Hf$_2$ZrSnO$_8$ (Pmmm), La$_{Hf}$ (site 1 of 2), substituted fraction x = 1/4 by GGA-PBE => calculated E$_{gap}$ (HOMO-LUMO) 0.000 eV
WTaSTe3 (Pm) by MACE-MPA-0 (machine-learned potential) => incompressibility 24 GPa
Cd5SSe2Te2 (R3m) by Stillinger-Weber (force field) (remark: without LO-TO splitting) => maximum zone-center phonon frequency (no LO-TO splitting) 345 cm^-1
Cr$_3$Mo$_3$Si$_2$ (R32) by DFT-LDA (remark: doubtful: it includes the strain energy of another functional's geometry) => heat of formation -0.3 eV per atom
Y4In4AlGaN10 (P2/m) by GGA-PBEsol => ρ$_{calc}$ 6.986 g/cm³, mean nearest-neighbour distance 2.296 Å, a 5.746 Å, lattice parameter b 3.319 Å, lattice constant c 13.25 Å, lattice angle β of the conventional cell 98.27 deg
Al$_2$Ga$_2$P$_3$As (Amm2) by GW (G₀W₀@PBE) => calculated VBM–CBM gap 2.0 eV
CaF2-type CoSi$_2$, Si$_{i}^{×}$, supercell of 24 atoms by GGA-PBEsol => electronic density of states near the Fermi level (within about 0.4 eV) 0.223 states/eV per atom
NiSi, (001) film, ~11 Å thick by GGA-PBE => electronic density of states near the Fermi level (within about 0.2 eV) 0.377 states/eV per atom
rock-salt ZrN(1 1 0) slab (Fm$\bar{3}$m), 11.4 Å slab by optB88-vdW (remark: doubtful: it includes the strain energy of another functional's geometry) => E$_{surf}$ 2.9 J/m²
In$_2$SeS(1 0 0) slab (Pmn2$_1$), 8.2 Å slab by GGA-PBEsol => ionisation energy 5.7 eV
AuGa2 (Fm-3m), Hg substituting for Ga, 1 in 16 by GGA-PBEsol => substitution energy E$_{sub}$ 0.6 eV
CsZnBAsPO8 (P1) by DFT-LDA => mean interatomic distance between arsenic and its 4 nearest neighbouring atoms 1.700 Å
BiSb$_3$Se$_4$Te$_2$ (Pm) by PET-MAD-S 1.6+D3(BJ) (machine-learned potential) => wavenumber of the lowest-lying optical phonon at the Brillouin zone centre (negative if imaginary) 37.97 cm^-1
Ni$_2$In$_3$(0001) slab (P$\bar{3}$m1), 10.5 Å slab by DFT-LDA => WF 4.4 eV
PbZnO$_2$ (P4mm), sheet, 1 ML by r²SCAN+rVV10 => cleaving energy 0.3 J/m²
Ni2AuIn2 (P3m1), (11-20) surface, 4.3 Å film by r²SCAN => electronic density of states near the Fermi level (within about 0.2 eV) 0.634 states/eV per atom
CoRh2O4 (I41/amd), Ga substituting for Co, 1 in 4 by GGA-PBEsol => a 5.970 Å, lattice constant c 8.438 Å, mean distance between the dopant and its 4 nearest neighbours 1.910 Å, volume change per atom 0.492 %
InGaSe$_2$ (R3m), sheet, 2L by DFT-LDA (remark: doubtful) => electron affinity 4.8 eV
HfTaPtSe$_6$, S$_{Se}$ (next to 1 Hf and 2 Ta) in a sheet, substituted fraction x = 1/18 by GGA-PBE (remark: doubtful) => electronic density of states near the Fermi level (within about 0.4 eV) 0.366 states/eV per atom
MnTaSe$_2$Te$_2$ (P$\bar{6}$m2) by DFT-LDA (remark: not the ground state) => electronic density of states near the Fermi level (within about 0.4 eV) 0.711 states/eV per atom, spin polarization P close to the Fermi level -7.27 %, largest local spin magnetic moment μ$_{spin}$ 2.452 μ_B
chalcostibite CuSbS$_2$, Mn$_{Cu}$, substituted fraction x = 1/8 by GGA-PBEsol => total spin moment m$_s$ of the cell 4.073 μ_B, largest local spin magnetic moment μ$_{spin}$ 3.525 μ_B
WAs$_2$(1 0 0) slab (C2/m), 16.0 Å slab by CHGNet 0.3.0 (machine-learned potential) => E$_{surf}$ 0.6 J/m²
MgInAlO$_4$(11$\bar{2}$0) slab (R3m), 4.9 Å slab by GGA-PBEsol => ionisation energy 5.6 eV
Be4Se3S (P-43m) by GGA-PBE => mean atomic volume 17 Å^3/atom